r2SCAN run on Pr2Zn3Ge6 [Cmcm, orthorhombic] finished: ε′(633 nm) = 9.0, imaginary part of the dielectric function at 633 nm = 26
r2SCAN+rVV10 shifted to the HSE06 gap run on C6H15Cl3N3Sc [P2_1/m, monoclinic] finished: refractive index extrapolated to infinite wavelength = 1.62, high-frequency dielectric constant = 2.61, n(589 nm) = 1.64, Δn (long-wavelength limit) = 0.032, Δn(589 nm) = 0.034, reciprocal dispersive power = 47
r2SCAN+rVV10 run on CsTlAgCl3 [P21/m] finished: average electron effective mass = 1.10 m_0
r2SCAN run on Ti8PdZn3 [P4/mmm, tetragonal] (remark: metallic, and in good metals electrons carry most of the heat) finished: B/G = 2.19, longitudinal wave speed cL = 5.91 km s⁻¹, transverse wave speed cT = 3.15 km s⁻¹, Debye velocity = 3.52 km s⁻¹, Debye temperature = 415 K, theoretical minimum κL = 1.1 W/m·K
HSE06 run on Sr2BiMnSe5 [Cmc2_1, orthorhombic] finished: calculated spin-resolved band gap (one channel) = 2.41 eV
r2SCAN+rVV10 run on CsC6HO4Cl2·2H2O [P2_1/c, monoclinic] finished: slope of Eg versus pressure = -54.2 meV/GPa, calculated band gap volume deformation potential = 0.92 eV, calculated logarithmic volume derivative of the minimum direct bandgap = 0.93 eV, incompressibility K = 17.0 GPa
r2SCAN run on CsCuScS3 [Cmcm] finished: avg. Bader vol. (Cs) = 35.6 Å^3, avg. Bader vol. (Cu) = 12.6 Å^3, avg. Bader vol. (Sc) = 10.1 Å^3, avg. Bader vol. (S) = 29.4 Å^3
r2SCAN run on Y3Ni4Ge4 [Immm, orthorhombic] finished: yttrium 4d density of states at the Fermi energy per eV per yttrium atom = 0.66, nickel 3d density of states at the Fermi energy per eV per nickel atom = 0.66, germanium 4s density of states at the Fermi energy per eV per germanium atom = 0.022, germanium 4p density of states at the Fermi energy per eV per germanium atom = 0.40
r2SCAN run on C15 PuRu2 finished: absolute value of the spin moment μS at the Pu site (SOC included) = 4.60 Bohr magnetons, absolute value of the spin moment μS at the Ru site (SOC included) = 0.95 Bohr magnetons, net spin magnetic moment including spin–orbit interaction = 3.15 μB per formula unit
r2SCAN run on ordered In0.4Ga0.6 [R-3m, rhombohedral] finished: elastic shear modulus = 3.6 GPa, Young's modulus E = 10.7 GPa, Poisson coefficient = 0.46, volumetric mass density = 6.77 g cm⁻³, incompressibility K = 48.8 GPa, elastic anisotropy index Aᵁ = 2.7
r2SCAN run on Ca2Rh3As2 [C2/m, monoclinic] finished: elastic constant C44 = 50.2 GPa, elastic constant C55 = 28.7 GPa, elastic constant C66 = 39.3 GPa, elastic constant C15 = -5.0 GPa, elastic constant C25 = -5.9 GPa, elastic constant C35 = 11.5 GPa
r2SCAN+rVV10 run on AgSbP2S6 [P-1, triclinic] finished: elastic constant C11 = 79.2 GPa, elastic constant C12 = 8.3 GPa, elastic constant C13 = 16.3 GPa, elastic constant C22 = 31.6 GPa, elastic constant C23 = 11.9 GPa, elastic constant C33 = 42.8 GPa
r2SCAN run on La2AgGa [P4/mmm, tetragonal] finished: ε′(633 nm) = -7.5, imaginary part of the dielectric function at 633 nm = 21
r2SCAN run on La2MgIr2 [C2/c, monoclinic] finished: absorptive part of the interband relative permittivity at 0.5 eV = 61, absorptive part of the interband relative permittivity at 0.75 eV = 36, absorptive part of the interband relative permittivity at 1 eV = 27, absorptive part of the interband relative permittivity at 1.25 eV = 25, absorptive part of the interband relative permittivity at 1.5 eV = 25, absorptive part of the interband relative permittivity at 2 eV = 19
r2SCAN run on Ti2Co2Ni2GaAl [P-4m2, tetragonal] finished: total magnetic moment per atom = 0.50 μ_B/atom
r2SCAN run on Ba3Cr2H12 [P-3m1, trigonal] finished: E above hull = 11 meV per atom, cohesive energy (E_coh) = 2.85 eV atom⁻¹, volumetric mass density = 3.72 g cm⁻³
r2SCAN+rVV10 run on RbAg2AsS4 [I222] finished: Vzz(Rb) = 0.42 ×10²¹ V/m², Rb quadrupolar asymmetry parameter ηQ = 0.85, magnitude of the Rb quadrupole coupling constant = 1.35 MHz, position of the highest-frequency peak in the rubidium NQR spectrum = 0.754 MHz, Vzz(Ag) = -13.5 ×10²¹ V/m², Ag quadrupolar asymmetry parameter ηQ = 0.35
r2SCAN run on MgPdPt [Pm, monoclinic] finished: 4d-projected electron count per Pd site in the occupied bands = 9.5, palladium 4d band centre (filled states only, Fermi level at zero) = -2.88 eV, 5d-projected electron count per Pt site in the occupied bands = 9.2, platinum 5d band centre (filled states only, Fermi level at zero) = -3.09 eV
r2SCAN run on ZnSnO2 [C2/m, monoclinic] finished: elastic constant C46 = 5.7 GPa
r2SCAN run on beta-Nb2N (remark: metallic, and in good metals electrons carry most of the heat) finished: electronic thermal conductivity LσT at room temperature (Wiedemann–Franz) = 22 W/m·K, B/G = 2.00, longitudinal wave speed cL = 7.41 km s⁻¹, transverse wave speed cT = 4.06 km s⁻¹, Debye velocity = 4.52 km s⁻¹, Debye temperature = 566 K, theoretical minimum κL = 1.5 W/m·K
r2SCAN run on SrIrCuAl5 [Imm2] finished: ε′(633 nm) = -5.7, imaginary part of the dielectric function at 633 nm = 21
r2SCAN run on TaPd2Cu2 [C2/m] finished: tantalum 5d density of states at the Fermi energy per eV per tantalum atom = 0.61, palladium 4d density of states at the Fermi energy per eV per palladium atom = 0.17, copper 3d density of states at the Fermi energy per eV per copper atom = 0.055
r2SCAN run on La3Au2N [C2/c, monoclinic] finished: lanthanum 5d density of states at the Fermi energy per eV per lanthanum atom = 0.76, lanthanum 4f density of states at the Fermi energy per eV per lanthanum atom = 0.081, gold 5d density of states at the Fermi energy per eV per gold atom = 0.050, nitrogen 2p density of states at the Fermi energy per eV per nitrogen atom = 0.079
r2SCAN run on RbCoC4O4 [C2/c, monoclinic] finished: elastic constant C44 = 6.7 GPa, elastic constant C55 = 5.4 GPa, elastic constant C66 = 3.5 GPa, elastic constant C15 = 1.5 GPa, elastic constant C25 = -0.1 GPa, elastic constant C35 = 0.8 GPa
r2SCAN+rVV10 run on TlH4Cl [C2/m, monoclinic] finished: hole DOS effective mass = 2.3 m_0, Nv at room temperature = 8.9e+19 cm⁻³, ΔE(VB1–VB2) = 1.35 eV
r2SCAN+U run on CaMn(PO4)2 [C2/m, monoclinic] finished: B/G = 1.39, longitudinal wave speed cL = 7.11 km s⁻¹, transverse wave speed cT = 4.31 km s⁻¹, Debye velocity = 4.76 km s⁻¹, Debye temperature = 627 K, theoretical minimum κL = 1.7 W/m·K
r2SCAN run on HfZrFeCo [F-43m] finished: 3d-projected electron count per Co site in the occupied bands = 7.8, cobalt 3d band centre (filled states only, Fermi level at zero) = -2.23 eV
r2SCAN run on Nb3Ru3Pd2 [Pmmm, orthorhombic] finished: ρλ along the worst axis = 11.5 ×10⁻¹⁶ Ω m²
r2SCAN+U run on infinite-layer BaCuO2 finished: NN Cu–O separation = 1.99 Å, NN Ba–O separation = 2.76 Å
r2SCAN+rVV10 run on BeCl2·4H2O [P2_1/c, monoclinic] finished: calculated smallest direct band-gap energy Eg,dir = 5.93 eV
r2SCAN+rVV10 run on C5H6N2O3 [P2_1/c, monoclinic] finished: 2p-projected electron count per C site in the occupied bands = 2.5, VBM-referenced center of mass of the occupied C 2p partial DOS = -5.07 eV, 1s-projected electron count per H site in the occupied bands = 0.6, VBM-referenced center of mass of the occupied H 1s partial DOS = -6.28 eV, 2p-projected electron count per O site in the occupied bands = 4.8, VBM-referenced center of mass of the occupied O 2p partial DOS = -3.20 eV
r2SCAN+rVV10 run on PtBi2 [Pnnm, orthorhombic] finished: average imaginary part of the interband relative permittivity (800–2500 nm) = 35